r2SCAN gives the point defect C$_{B}$ in yttrium hexaboride (YB$_6$) [Pm-3m] (4.17% C doping) a lattice constant a of 4.080 Å, a mean distance from the doped site to its 5 nearest neighbours of 1.653 Å and a change in volume per atom of -0.744 %.

PBEsol predicts that GaAlO$_3$ (gallium aluminum oxide) [R3c] has a lattice constant a of 4.890 Å, a lattice constant c of 13.20 Å, a density of 5.273 g/cm³, a mean distance to the nearest neighbour of 1.885 Å and a shortest distance between two atoms of 1.878 Å.

LDA gives the point defect F$_{O}$ in Sr$_2$TiMnO$_6$ (strontium titanium manganese oxide) [Fm-3m] (site fraction 1/24) (remark: not the ground state) a lattice constant a of 7.601 Å, a mean distance from the doped site to its 2 nearest neighbours of 2.004 Å and a change in volume per atom of 0.368 %.

PBEsol predicts that a (11-20) film of HfWC (about 8 Å thick) has a lattice constant a of 4.994 Å, a lattice constant b of 5.362 Å, a mean distance to the nearest neighbour of 2.100 Å and a height between the outermost atoms of 6.285 Å.

PBE gives ordered Zr$_{0.5}$Ti$_{0.5}$N [R-3m] a lattice constant a of 3.137 Å and a lattice constant c of 15.27 Å.

PBE gives Ti$_3$HfCN$_3$ [R3m] a lattice constant a of 3.086 Å and a lattice constant c of 30.05 Å.

PBEsol predicts that ScMnO$_3$ (scandium manganese oxide) [P6$_3$cm] has a lattice constant a of 5.797 Å and a lattice constant c of 11.16 Å. In experiments on it, a = 5.83 Å (hexagonal, LuMnO3 type).

PBE predicts that a (10-11) film of nickel subsulfide (Ni$_3$S$_2$) (approximately 8 Å thick) has a lattice constant a of 5.725 Å, a lattice constant b of 5.790 Å, a mean distance to the nearest neighbour of 2.223 Å and a height between the outermost atoms of 6.163 Å.

PBEsol gives Be3ZnO3Se [Pm] a lattice constant a of 5.156 Å, a lattice constant b of 3.132 Å and a lattice constant c of 5.395 Å.

PBEsol gives the point defect Co$_{Cu}$ in stannite copper cadmium germanium selenide [I-42m] (site fraction 1/8) a lattice constant a of 5.741 Å, a lattice constant c of 11.02 Å, a mean distance from the doped site to its 4 nearest neighbours of 2.331 Å and a change in volume per atom of -0.014 %.

rev-vdW-DF2 gives Cr$_2$F$_3$Cl$_3$ [R3] a lattice constant a of 5.600 Å, a lattice constant c of 15.37 Å, a density of 3.191 g/cm³, a mean distance to the nearest neighbour of 2.103 Å and a mean spacing of the layers of 5.122 Å.

PBE gives Fe substituting for Co in C15 TaCo2 [Fd-3m] (1 in 16) a lattice constant a of 6.724 Å, a mean distance from the doped site to its 6 nearest neighbours of 2.362 Å and a change in volume per atom of 0.291 %.

PBE predicts that a vanadium atom occupying a Zn lattice site in MgHgZn$_2$Te$_4$ (magnesium mercury zinc telluride) [P-4m2] (site fraction 1/8) has a lattice constant a of 4.520 Å, a lattice constant c of 12.79 Å, a mean distance from the doped site to its 4 nearest neighbours of 2.704 Å and a change in volume per atom of 0.498 %.

PBE predicts that AlB2P3 [P3m1] has a lattice constant a of 3.418 Å and a lattice constant c of 8.636 Å.

PBEsol gives NaScZn$_4$As$_4$ (sodium scandium zinc arsenide) [P-1] a lattice constant a of 4.048 Å, a lattice constant b of 6.664 Å and a lattice constant c of 7.075 Å.

PBEsol gives the point defect Nb$_{W}$ in ordered W$_{0.5}$Mo$_{0.5}$O$_3$ [P4mm] (site fraction 1/4) a lattice constant a of 5.311 Å, a lattice constant c of 4.000 Å, a mean distance from the doped site to its 5 nearest neighbours of 1.930 Å and a change in volume per atom of 1.236 %.